## PtO2, sheet, two layers, parallel, O over a deeper O
vdW-DF-C09 results
adhesion energy between the two layers: 0.676 J m⁻²

## InGa2N2Sb (Imm2)
PBEsol results
cell length a: 3.185 angstrom
cell parameter along the b axis: 12.17 angstrom
unit-cell edge length c: 5.262 angstrom
crystallographic density Dx: 6.577 g cm⁻³
average nearest-neighbour interatomic distance: 2.155 angstrom
avg. distance from Ga to its 3 NNs: 1.921 angstrom

## TiGeO₄ (#119), superlattice with 1/1 periodicity
PBEsol results
volume: 11 Å^3/atom

## Mn-Cu-Sn compound Mn₃Cu₃Sn₂ (#187), superlattice with 1/1 periodicity
MACE-MPA-0 (machine-learned potential) results
Hill-averaged shear modulus GH: 37.00 GPa
isotropic Young's modulus in the Voigt–Reuss–Hill (VRH) scheme: 94.96 GPa
highest phonon frequency at q = 0 for the cell used in the calculation: 178.2 1/cm

## ScRu3C (Pm-3m)
PBE results
volume: 14 Å^3/atom

## WSeTe, sheet
HSE06 results
remark: doubtful
EA: 3.7 eV

## PdPtSiGe (#26), superlattice with 1/1 periodicity
PBE results
crystallographic density Dx: 10.45 g cm⁻³
average nearest-neighbour interatomic distance: 2.483 angstrom
cell length a: 3.620 angstrom
cell parameter along the b axis: 6.183 angstrom
unit-cell edge length c: 5.711 angstrom
avg. distance from Si to its 8 NNs: 2.666 angstrom

## copper scandium gallium oxide Cu₂ScGaO₄ (#187), superlattice with 2/2 periodicity
PBEsol results
volume: 12 Å^3/atom

## NbTaCN (#156)
PBEsol results
volume: 11 Å^3/atom

## Pb₂Cd₂SSeTe₂ (#1), superlattice with 2/2 periodicity
PBE results
volume: 31 Å^3/atom

## tin sulfide SnS₂, 2D slab, 2L, parallel, top-layer S over bottom-layer Sn
MS2 results
EA: 5.3 eV

## Ca2Mg2As2IBr (Pmm2), 1 + 1 superlattice
PET-OMat-S (machine-learned potential) results
volume: 35 Å^3/atom

## HfTiO4 (I-4m2), 1 + 1 superlattice
LDA results
highest phonon frequency at q = 0 for the cell used in the calculation: 702.6 1/cm

## palladium chloride PdCl₂ (#15)
rev-vdW-DF2 results
avg. distance from Cl to its 2 NNs: 2.327 angstrom

## Y2Nb2N4SeS (P3m1), 2 + 2 superlattice
PET-MAD-S 1.6 (machine-learned potential) results
volume: 15 Å^3/atom

## HgZnSTe (#156)
Stillinger-Weber (force field) results
B0: 65 GPa

## In2AlGaO6 (R3), 2 + 2 superlattice
r²SCAN+D3(BJ) results
remark: doubtful: it includes the strain energy of another functional's geometry
formation energy from the elements: -2.3 eV/atom

## CsCl-type RbCl
r²SCAN+D3(BJ) results
Hill-averaged shear modulus GH: 13.84 GPa
isotropic Young's modulus in the Voigt–Reuss–Hill (VRH) scheme: 34.41 GPa
elastic stiffness c11: 47.12 GPa
elastic stiffness c12: 9.96 GPa
elastic stiffness c44: 11.35 GPa
Poisson's ratio (Voigt–Reuss–Hill average): 0.243
observed: RbCl (Fm-3m): Poisson's ratio = 0.3 (polycrystal, 298 K); RbCl (NaCl structure, Fm-3m): Young's modulus = 19.73 GPa (polycrystal, 298 K, Voigt-Reuss-Hill average of single-crystal constants, from single-crystal elastic constants); RbCl (rock salt, Fm-3m): shear modulus = 7.75 GPa (298 K, Hill average of single-crystal elastic constants, ultrasonic pulse)

## titanium molybdenum sulfide TiMoS₄ (#187)
rev-vdW-DF2 results
volume: 18 Å^3/atom

## half-Heusler ZrNiGe (F-43m)
PBE results
effective mass of electrons: 0.68 m0

## niobium sulfide NbS₂, 2D slab
PBE+D3(BJ) results
DOS within ~0.2 eV of EF: 0.600 states/eV per atom

## CrPCl, 2D slab
rev-vdW-DF2 results
total magnetic moment per atom: 0.7 μ_B/atom

## tantalum phosphide TaP₂ (#12)
PBE results
formation energy from the elements: -0.7 eV/atom

## magnesium cadmium zinc oxide MgCdZn₂O₄ (#6), superlattice with 2/2 periodicity
PBE results
effective mass of electrons: 0.17 m0

## Mg4S2TeSe (R3m), 1 + 1 superlattice
SevenNet-0 (machine-learned potential) results
Hill-averaged shear modulus GH: 17.28 GPa
isotropic Young's modulus in the Voigt–Reuss–Hill (VRH) scheme: 45.96 GPa
elastic stiffness c11: 72.23 GPa
elastic stiffness c12: 33.46 GPa
elastic stiffness c13: 28.14 GPa
elastic stiffness c33: 82.00 GPa

## LaYAl2O6 (R32), 1 + 1 superlattice
BLYP results
formation energy from the elements: -3.5 eV/atom

## Ga₆P₅As (#8)
GFN1-xTB (tight binding) results
B0: 67 GPa

## WSSe, 2D slab, bilayer, one layer rotated by 180°, S directly above W
PBE+D3(BJ) results
remark: doubtful
EA: 3.3 eV

## GaInNAs (#25)
PBEsol results
DOS within ~0.4 eV of EF: 0.226 states/eV per atom

## SiGe (#51), superlattice with 2/2 periodicity
PBE results
B0: 75 GPa

## PbSiSnGe (#6), superlattice with 2/2 periodicity
PBEsol results
volume: 29 Å^3/atom

## lithium lanthanum cadmium antimonide LiLaCdSb₂ (#47)
PET-OMAD-S (machine-learned potential) results
formation energy from the elements: -0.6 eV/atom